Calculated properties

1. Mg2HgZn2Se5 in I-4m2: HSE06 computed band gap 1.92 eV
2. Na2H(BH4) in Pmc21: PBEsol rise of pressure for each kelvin at fixed volume and 300 K by PBEsol 2.43 MPa/K
3. α-NaFeO2-type SrHfN2, compare: structure: RPBE against the same structure energy in RPBE above the lower structure in its try's report 55 meV per atom
4. HfSeS in R-3m: r2SCAN density 6.27 g/cm³, energy above competing phases 5 meV/atom
5. Y-Pd-Tl compound Y12Pd2Tl3 in I4/mmm, #139: r2SCAN volume 28.8 Å³ per atom
6. KPrGeSe4 in P21, #4: PBE formation energy -1.15 eV per atom
7. SrZnOF2 in Cmcm, #63: r²SCAN+rVV10 magnetic moment 0.00 μB per atom
8. lithium silver germanide Li3AgGe in P-6m2, #187: r²SCAN+rVV10 density 3.64 g/cm³, cohesive energy 2.56 eV/atom, states at Fermi level 0.229 per eV per atom